Computed values

WC gives Cu6Ge2S [P-62m] (remark: doubtful: it relaxed to a cell whose proportions differ from the given one's by over 8%) an E_form of 0.1 eV/atom.